First-principles data

alpha-alumina, Zn incorporated on the Al sublattice adjacent to the O vacancy, charge +2, spin 1/2, about C1 symmetry, nucleus: O with 4 Al at 1.86 to 1.98 Å, 2.69 Å from the atom with the most spin, mean of 2 alike / PBEsol on HSE06 geometries / isotropic ¹⁷O hyperfine coupling a -2.15 MHz / axial ¹⁷O hyperfine coupling b (A∥ = a + 2b) -5.39 MHz / quadrupole coupling eQVzz/h of ¹⁷O 1.61 MHz / net spin on the atom (in its Voronoi cell) 0.034 electrons
monoclinic hafnium oxide (space group P21/c), Si incorporated on the Hf sublattice adjacent to Zr incorporated on the Hf sublattice, charge +1, spin 1/2, about C1 symmetry, nucleus: O with 1 Si at 1.78 Å, 1 Hf at 2.39 Å and 1 Zr at 2.52 Å, 2.18 Å from the atom with the most spin / PBEsol on HSE06 geometries / isotropic ¹⁷O hyperfine coupling a -39.8 MHz / axial ¹⁷O hyperfine coupling b (A∥ = a + 2b) -63.6 MHz / quadrupole coupling eQVzz/h of ¹⁷O 6.54 MHz / net spin on the atom (in its Voronoi cell) 0.409 electrons
monoclinic ZrO2 (space group P21/c), Ni on Zr's site, charge -1, spin 1/2, about C1 symmetry, nucleus: O with 1 Ni at 2.00 Å and 3 Zr at 2.18 to 2.30 Å, 2.0 Å from the atom with the most spin / PBEsol on HSE06 geometries / isotropic ¹⁷O hyperfine coupling a -5.56 MHz / axial ¹⁷O hyperfine coupling b (A∥ = a + 2b) 1.63 MHz / quadrupole coupling eQVzz/h of ¹⁷O -4.00 MHz / net spin on the atom (in its Voronoi cell) -0.005 electrons